Computed values

[DFT-r2SCAN] Ni₂CuZn in P4/mmm, tetragonal (remark: the magnetic order is undecided): magnetic moment = 0.00 μ_B/atom
[DFT-r2SCAN] LiNi₈Si₈Te₈ in R-3m, rhombohedral: magnetic moment = 0.00 μ_B/atom
[DFT-r2SCAN] Y₄Ir₃TaO₁₄ in R-3m, rhombohedral: magnetic moment = 0.00 μ_B/atom
[DFT-r2SCAN] Zr₃NbMoMnGe₃ in Immm, orthorhombic: magnetic moment = 0.02 μ_B/atom
[r2SCAN+rVV10] Cu4MgO5 in I4/m: magnetic moment = 0.00 μ_B/atom
[DFT-r2SCAN] Hf2Zr2WC5 in C2/m: magnetic moment = 0.00 μ_B/atom
[r2SCAN+rVV10] SmAgTe2 in P21/c (remark: 4f moments left out): magnetic moment = 0.00 μ_B/atom
[DFT-r2SCAN] MgTiS2 in P63/mmc: magnetic moment = 0.00 μ_B/atom
[DFT-r2SCAN] LiGaWTeO₈ in P2, monoclinic: magnetic moment = 0.00 μ_B/atom
[r2SCAN+rVV10] AgRh₃V₂O₁₀ in R-3m, rhombohedral: magnetic moment = 0.00 μ_B/atom
[DFT-r2SCAN] Cs₂La₂ThTi₂O₁₀ in I4/mmm, tetragonal: magnetic moment = 0.00 μ_B/atom
[r2SCAN+U] CuNiO₂ in I4₁/amd, tetragonal: magnetic moment = 0.00 μ_B/atom